formula  space group  system  method  remark  result
Au1 P1 Sr1  P-6m2, hexagonal  -  AM05  -  elastic constant C13 30.99 GPa; elastic constant C33 100.8 GPa; elastic constant C44 32.95 GPa; VRH Poisson's ratio 0.265; v_L (polycrystal) 4.030 km s⁻¹; transverse elastic wave velocity in the polycrystal 2.280 km s⁻¹
Hg1 Mg1 P4 Sn2  I-4, tetragonal  uniaxial [001] strain of +1.6%, laterally clamped  DFT (PBEsol)  -  elastic strain energy 1.686 meV atom⁻¹; uniaxial stress (+ tensile, − compressive) 1.349 GPa
Co4 Fe1 Pd1  P3m1, trigonal  fixed FeCo4Ni cell  r2SCAN meta-GGA  -  lowest Γ-point phonon frequency excluding acoustic modes (imaginary reported as negative) -92.69 cm⁻¹
In2Ga2AlAs5  Imm2  -  HSE06 hybrid DFT  -  computed E_gap 1.1 eV
ordered MoSi0.5Ge1.5  Cm, monoclinic  -  PET-OMAD-S (machine-learned potential)  -  formation energy -0.3 eV/atom
Fe5 Mn3  R32, rhombohedral  -  r2SCAN meta-GGA  -  lattice parameter a 6.851 Å; cell parameter along the c axis 7.799 Å; crystallographic density D_x 6.979 g cm⁻³; average distance from each atom to its closest neighbor 2.430 Å
Mo1 N2 Zn1  P6_3mc, hexagonal  -  r2SCAN meta-GGA  without LO-TO splitting  ω_max(Γ) 870 cm⁻¹
Cd1 Mg2  C2/c, monoclinic  -  mBEEF  -  electronic density of states near the Fermi level (within about 0.2 eV) 0.297 states/eV per atom
Ca3 Cu2 P4 Zn2  P-3m1, trigonal  uniaxial [0001] strain of -4.5%  PET-MAD-S 1.6 (machine-learned potential)  -  lowest Γ-point phonon frequency excluding acoustic modes (imaginary reported as negative) 61.17 cm⁻¹
Mo2 O8 W1  P-3m1, trigonal  +3% equibiaxial strain in (0001), other strain components zero  r2SCAN meta-GGA  -  electronic density of states near the Fermi level (within about 0.4 eV) 0.299 states/eV per atom
delta-HfN  -  uniaxial [111] strain of +1.2%  LDA (VWN)  -  electronic density of states near the Fermi level (within about 0.2 eV) 0.307 states/eV per atom; average band velocity magnitude at E_F 10.76 10⁵ m/s
C1 Hf1 Mo1 N1  P31m, trigonal  -  DFT-LDA  -  computed E_gap 0.0 eV